Simulation summary

Calculations on NaH2SI (Pmma) with DFT-HSE06 yield a computed minimum direct band gap of 4.95 eV, a computed band gap with SOC of 4.66 eV and a computed minimum vertical band gap in the presence of SOC of 4.68 eV.